Calculated properties

rev-vdW-DF2 run on SiH2CH3 adsorbed on Ru/Si-terminated CsCl-type RuSi(110) precovered with 12.3 F per nm², simulation cell of 0.97 nm² in the surface plane (remark: the surface itself rearranges; the layer rearranges into a lower form than its reference; an adsorbed state may be short-lived; the layer has a lower arrangement that the search missed; may include a further rebuilding of the surface) finished: shortest bond from adsorbate Si to surface Ru = 2.45 Å, shortest bond from adsorbate Si to surface Si = 2.93 Å, shortest bond from adsorbate H to surface Ru = 1.71 Å, longest C-H bond length within the adsorbate = 1.10 Å, C-Si bond length within the adsorbate = 1.88 Å, longest Si-H bond length within the adsorbate = 1.74 Å
r2SCAN molecular dynamics run on fluorinated α-Al2O3(0001), with 15.3 bridging F per nm², then modified (O replaced by 2 F: 1.5 per nm²), recoil ejection of AlF2 from the surface, kick along the outward normal to the group AlF2 as a whole, which has 3 Al-F bonds to the surface and whose Al lies 1.10 Å below the highest atom, 1.37 nm² cell at 0 K, one trajectory after a recoil of 11.42 eV finished: magnetic moment within the AlF2's atomic spheres (at 94.11 fs) = 0.09 μB
DD-RSH-CAM run on ferroelectric orthorhombic hafnium oxide, Al_{i} center (remark: a lower state may be missing; this method missed its lab check) finished: transition level above valence band (-1/-3) = 6.20 eV, transition level below conduction band (-1/-3) = 0.92 eV
rev-vdW-DF2 run on Al(C2H5)F2 adsorbed on the Al/Ru termination of RuAl(110) finished: C-C bond length within the adsorbate = 1.53 Å, C-H bond length within the adsorbate = 1.14 Å, longest Al-F bond length within the adsorbate = 1.80 Å